| Crystal | Space group | Case | Method | Result | expt. |
|---|---|---|---|---|---|
| CaIrRh | Imma | - | MACE-MPA-0 (machine-learned potential) | shear modulus (VRH average) 56.27 GPa; E_Hill 148.6 GPa; ν_VRH 0.321; longitudinal wave velocity of the polycrystalline aggregate 4.575 km/s; v_t (polycrystal) 2.350 km/s; θ_D^el 297.9 K | - |
| dinickel silicide | P-62m | - | r2SCAN | electron-phonon resistivity at 300 K 13.3 μΩ·cm | Ni2Si (orthorhombic, Pnma): resistivity = 25 μΩ cm (approximate) |
| TaPd5 | Cmmm | under biaxial strain of +0.8% in the (010) plane | r2SCAN | minimum optical phonon frequency ω_min at the Γ point (imaginary modes negative) 96.09 cm⁻¹ | - |
| Co2P2SeS | P21 | - | HSEsol | v_t (polycrystal) 4.867 km/s; θ_D^el 672.5 K | - |